Computed values

## Si₀.₅Ge₀.₅(100) with OH and H coadsorbed at the Si and Ge sites, respectively, of every dimer, on alternate sides of the row, Ru atom (bonded to 4 O) of intact adsorbed RuO4, adsorbate coverage of 0.82 per nm²
r2SCAN ΔSCF on r2SCAN+rVV10 geometries results
remark: not checked against measurements; one random arrangement of the alloy; at best metastable, as a reacted form is lower; a bond of the surface opens; less sure for a transition metal in a compound
initial-state part of the Ru 3d5/2 shift (relative to Ru bonded to 4 O in gaseous RuO4): -3.79 eV